compound & symmetry & case & method & remark & result \\
\hline
orthorhombic In₃Al₃Rb₄ & Imm2 & - & GGA-PBEsol & doubtful: the cell and its end members may not have kept one structure & energy of mixing from Rb2In3 and Rb2Al3 in the I4/mmm structure 37.85 meV/atom \\
tetragonal B₅N₄P & I-4 & C-on-N substitution (C_N), 1 in every 16 substituted & r2SCAN+D3(BJ)-ATM & - & substitution energy 3.23 eV \\
tetragonal SnInRu₂ & P4/mmm & neutral Sn vacancy (V_Sn), 32-atom simulation cell & r²SCAN & - & density of states within about 0.4 eV of the Fermi level 0.885 states/eV per atom \\
CuAu₅ & - & slab cut parallel to the (010) plane, ~8 Å thick ({11-20} of the parent hexagonal lattice) & optPBE-vdW & - & work function 5.21 eV \\
KCa2O6I & R3 & neutral Ca-on-I antisite, 40-atom cell & r²SCAN & - & net spin moment of the cell 5 μB; largest spin moment on one atom 1.028 μB \\
hexagonal Al₃Cu₃Ni₂ & P-62m & Zn-on-Al substitution (Zn_Al), 1 in every 9 substituted & HSE & - & substitution energy 0.84 eV \\
rhombohedral GaIn₃P₄ & R3m & neutral P vacancy (V_P) (site 3 of 8), 48-atom simulation cell & r²SCAN & doubtful & net spin moment of the cell 1 μB \\
(311) cubic In₂Au surface & Fm-3m & 5.9 Å thick layer & HSE & - & work function 4.15 eV \\